Simulation summary

formula, space group, system, functional, remark, result
Pt4Cr, I4/m, -, PBEsol, not the ground state, cell volume per atom 14.4 Å³ per atom
Mg6InAl, Amm2, -, PBEsol, -, lowest ω_opt(Γ) (< 0 if imaginary) 75.53 cm^-1; EPC constant λ 0.398; electronic MFP λe (T = 300 K) 13.29 nm
Ga2Au2ScY, P-3m1, -, MGGAC, -, density of states within about 0.2 eV of the Fermi energy 0.362 states/eV per atom
In2Al2NAsSb2, Fmm2, -, PBEsol, -, B0 66 GPa
CdAgLiSiSe3Te, P1, -, PBEsol, -, cell volume per atom 25.4 Å³ per atom
VCo, Pm-3m, -, MACE-MPA-0 (machine-learned potential), -, ΔHf -0.05 eV atom⁻¹
GaB2NAs2, P3m1, -, LDA, -, calculated band gap 0.00 eV
Al3PAs2, Imm2, 2 GPa, r²SCAN, -, lowest ω_opt(Γ) (< 0 if imaginary) 101.6 cm^-1; lattice thermal conductivity (κxx + κyy + κzz)/3 at 300 K 59.10 W/(m·K); average κL at 300 K (isotopically pure) 59.10 W/(m·K)